Computed values

With r²SCAN, we obtain for tetragonal Sn2Sc in I41/amd, tetragonal a mean phonon frequency (Sc) of 171 cm-1 and a mean phonon frequency (Sn) of 105 cm-1.
With r2SCAN+rVV10, we obtain for 3R-Lu2CCl2 a mean phonon frequency (Lu) of 125 cm-1, a mean phonon frequency (C) of 471 cm-1 and a mean phonon frequency (Cl) of 196 cm-1.
With r²SCAN, we obtain for AgTaO3 in R3c a mean phonon frequency (Ag) of 85 cm-1, a mean phonon frequency (Ta) of 163 cm-1 and a mean phonon frequency (O) of 399 cm-1.
Calculations on rhombohedral Au3Rb3Sb2 in R-3m, rhombohedral with r2SCAN+rVV10 yield a mean phonon frequency (Rb) of 69 cm-1, a mean phonon frequency (Au) of 60 cm-1 and a mean phonon frequency (Sb) of 118 cm-1.
Calculations on monoclinic SnHgCu2TeS3 in Cm, monoclinic with r²SCAN yield a mean phonon frequency of 157 cm-1, a Debye temperature of the mean phonon frequency of 301 K, a widest phonon gap of 25 cm-1, a zero point energy of 29.1 meV/atom and an isochoric specific heat at 298 K of 0.280 J/(g K).
Calculations on tetragonal CO2 in P42/mnm, tetragonal with r2SCAN+rVV10 yield a mean phonon frequency (C) of 923 cm-1 and a mean phonon frequency (O) of 470 cm-1.
With r²SCAN, we obtain for double perovskite RuErBa2O6 a mean phonon frequency (Ba) of 99 cm-1, a mean phonon frequency (Er) of 150 cm-1, a mean phonon frequency (Ru) of 272 cm-1 and a mean phonon frequency (O) of 383 cm-1.
With r2SCAN+rVV10, we obtain for EuMg2Sb2 in P-3m1 a mean phonon frequency of 145 cm-1, a Debye temperature of the mean phonon frequency of 278 K, a widest phonon gap of 55 cm-1, a zero point energy of 26.9 meV/atom and an isochoric specific heat at 298 K of 0.267 J/(g K).
Calculations on 4M-YSeF with r²SCAN yield a mean phonon frequency (Y) of 156 cm-1, a mean phonon frequency (Se) of 138 cm-1 and a mean phonon frequency (F) of 278 cm-1.
Calculations on SrCa4(PO4)3F in P63 with r²SCAN yield a mean phonon frequency (Sr) of 152 cm-1, a mean phonon frequency (Ca) of 210 cm-1, a mean phonon frequency (P) of 648 cm-1, a mean phonon frequency (O) of 495 cm-1 and a mean phonon frequency (F) of 235 cm-1.
Calculations on fluorite-type CoSi2 in Fm-3m, cubic with r²SCAN yield a mean phonon frequency (Co) of 247 cm-1 and a mean phonon frequency (Si) of 316 cm-1.
With r²SCAN, we obtain for cubic TiPtBa2O6 in Fm-3m, cubic a mean phonon frequency (Ba) of 121 cm-1, a mean phonon frequency (Pt) of 195 cm-1, a mean phonon frequency (Ti) of 278 cm-1 and a mean phonon frequency (O) of 399 cm-1.